derived from the RPA on formation and cohesion (on PBEsol's orbitals) gives Pt3Pb2Se2 (R-3m) a RPA formation energy per Se atom of -1.08 eV.